Computed values

| Compound | Case | Method | Remark | Result |
|---|---|---|---|---|
| Si:Tl (Fd-3m, [Tl] = 7.7×10²⁰ cm⁻³, 1.56% of Si sites) | periodic neutral impurities, r2SCAN lattice of the undoped host, spin-orbit coupling neglected | TASK on r2SCAN geometries | the same calculation in HSE06 missed its lab check | optical effective mass of the undoped host at the same hole concentration in the rigid-band approximation 0.332 m0; unscreened ħω_p (undoped host, rigid bands, same hole concentration) 1.79 eV |
| 2H-WSe2 (P63/mmc) with Ta on 12.5% of the W sites (2.0×10²¹ cm⁻³) | bulk layered crystal, periodic array of neutral dopants, at the undoped r2SCAN+rVV10 lattice, no spin-orbit coupling | TASK on r2SCAN+rVV10 geometries | the same calculation in HSE06 missed its lab check; the sampled k-points may miss some valleys | optical mass of the pristine host at the same hole density with compensating jellium 0.873 m0; unscreened ħω_p (undoped host, same hole concentration in jellium) 1.78 eV |
| SiGe (F-43m) with In on 3.7% of the Ge sites (8.7×10²⁰ cm⁻³) | ordered alloy, periodic array of neutral dopants, at the undoped r2SCAN lattice, no spin-orbit coupling | LAK on r2SCAN geometries | the same calculation in HSE06 missed its lab check | optical effective mass of the undoped host at the same hole concentration in the rigid-band approximation 0.342 m0; unscreened ħω_p (undoped host, rigid bands, same hole concentration) 1.87 eV |
| zinc-blende SiC (3C, F-43m) with 3.7% Ga substitution on the Si sublattice (1.8×10²¹ dopants/cm³) | periodic neutral impurities, r2SCAN lattice of the undoped host, spin-orbit coupling neglected | r²SCAN | the same calculation in HSE06 missed its lab check | optical effective mass of the undoped host at the same hole concentration in the rigid-band approximation 0.715 m0; unscreened ħω_p (undoped host, rigid bands, same hole concentration) 1.86 eV |
| 2H-MoS2 (P63/mmc) doped on the Mo site to Re/(Re + Mo) = 12.5% (2.3×10²¹ cm⁻³) | bulk layered material, ordered neutral dopants, lattice constants fixed at pristine r2SCAN+rVV10 values, SOC neglected | LAK on r2SCAN+rVV10 geometries | the same calculation in HSE06 missed its lab check | optical effective mass of the undoped host in the rigid-band approximation at the same electron concentration 0.841 m0; bare plasma frequency ωp of the pristine host under rigid-band n-type doping to the same carrier density 1.94 eV |
| 2H-MoSe2 (P63/mmc) with As on 2.08% of the Se sites (6.7×10²⁰ cm⁻³) | bulk layered crystal, periodic array of neutral dopants, at the undoped r2SCAN+rVV10 lattice, no spin-orbit coupling | HSE06 on r2SCAN+rVV10 geometries | this method missed its lab check | optical effective mass of the undoped host at the same hole concentration in the rigid-band approximation 0.911 m0; unscreened ħω_p (undoped host, rigid bands, same hole concentration) 1.01 eV |
| Si3Ge (P-4m2) with Al on 0.694% of the Si sites (2.5×10²⁰ cm⁻³) | ordered alloy, periodic array of neutral dopants, site beside 2 Si and 2 Ge, at the undoped r2SCAN lattice, site symmetry mm2, no spin-orbit coupling | LAK on r2SCAN geometries | the same calculation in HSE06 missed its lab check; another form is close in energy, and other methods may prefer it | optical effective mass of the undoped host at the same hole concentration in the rigid-band approximation 0.331 m0; unscreened ħω_p (undoped host, rigid bands, same hole concentration) 1.02 eV |
| Si3Ge (P-4m2) doped with 1.9×10²⁰ cm⁻³ phosphorus (1.56% of the Ge sites) | chemically ordered alloy, periodic neutral impurities, r2SCAN lattice of the undoped host, spin-orbit coupling neglected | LAK on r2SCAN geometries | the same calculation in HSE06 missed its lab check; the sampled k-points may miss some valleys | m*e,opt of the undoped host at matched carrier density with jellium compensation 0.444 m0; unscreened plasma energy ħω_p of the undoped host at the same electron density in jellium 0.765 eV |
| Si3Ge (space group P-4m2) in which Al replaces 6.25% of the Ge atoms (7.5×10²⁰ cm⁻³) | chemically ordered alloy, periodic neutral impurities, r2SCAN lattice of the undoped host, spin-orbit coupling neglected | HSE06 on r2SCAN geometries | this method missed its lab check | optical effective mass of the undoped host at the same hole concentration in the rigid-band approximation 0.348 m0; unscreened ħω_p (undoped host, rigid bands, same hole concentration) 1.73 eV |
| 3C-SiC (F-43m) with P on 3.7% of the Si sites (1.8×10²¹ cm⁻³) | periodic array of neutral dopants, at the undoped r2SCAN lattice, no spin-orbit coupling | HSE06 on r2SCAN geometries | this method missed its lab check | optical effective mass of the undoped host in the rigid-band approximation at the same electron concentration 0.371 m0; bare plasma frequency ωp of the pristine host under rigid-band n-type doping to the same carrier density 2.58 eV |
| SiGe (F-43m) with Bi replacing 3.7% of the Si atoms (8.7×10²⁰ cm⁻³) | chemically ordered alloy, periodic neutral impurities, r2SCAN lattice of the undoped host, spin-orbit coupling neglected | r²SCAN | the same calculation in HSE06 missed its lab check | optical effective mass of the undoped host in the rigid-band approximation at the same electron concentration 0.377 m0; bare plasma frequency ωp of the pristine host under rigid-band n-type doping to the same carrier density 1.78 eV |
| Si3Ge (P-4m2) with As on 4.17% of the Si sites (1.5×10²¹ cm⁻³) | ordered alloy, periodic array of neutral dopants, site beside 2 Si and 2 Ge, at the undoped r2SCAN lattice, site symmetry mm2, no spin-orbit coupling | TASK on r2SCAN geometries | the same calculation in HSE06 missed its lab check; another form is close in energy, and other methods may prefer it; the sampled k-points may miss some valleys | m*e,opt of the undoped host at matched carrier density with jellium compensation 0.450 m0; unscreened plasma energy ħω_p of the undoped host at the same electron density in jellium 2.15 eV |
| Si3Ge (space group P-4m2) in which Sb replaces 2.08% of the Si atoms (7.5×10²⁰ cm⁻³) | ordered alloy, periodic array of neutral dopants, site beside 2 Si and 2 Ge, at the undoped r2SCAN lattice, site symmetry mm2, no spin-orbit coupling | HSE06 on r2SCAN geometries | this method missed its lab check; another form is close in energy, and other methods may prefer it | optical effective mass of the undoped host in the rigid-band approximation at the same electron concentration 0.433 m0; bare plasma frequency ωp of the pristine host under rigid-band n-type doping to the same carrier density 1.55 eV |
| 4H-SiC (P63mc) doped with 3.8×10²⁰ cm⁻³ Ga (0.781% of the Si sublattice) | ordered array of neutral impurities on hexagonal (h) sites, 4 nearest-neighbor C, pure host's r2SCAN lattice, local symmetry 3m, spin-orbit coupling neglected | TASK on r2SCAN geometries | the same calculation in HSE06 missed its lab check; another form is close in energy, and other methods may prefer it | optical effective mass of the undoped host at the same hole concentration in the rigid-band approximation 1.13 m0; unscreened ħω_p (undoped host, rigid bands, same hole concentration) 0.678 eV |